Calculated properties

Q: What does HSE06 hybrid DFT give for Ni$_{Sn}$ in rutile stannic oxide in P4$_{2}$/mnm (net spin 3 μB at charge -1 and 2 μB at charge -2) (remark: the spin is unsure; such barriers missed their lab check, and real ones can be far lower)?
A: The classical capture barrier from the configuration-coordinate curves (electron capture at charge -1) is 0.01 eV, the Marcus capture barrier (electron capture at charge -1) is 0.01 eV, the classical capture barrier from the configuration-coordinate curves (hole capture at charge -2) is 0.57 eV and the Marcus capture barrier (hole capture at charge -2) is 0.55 eV.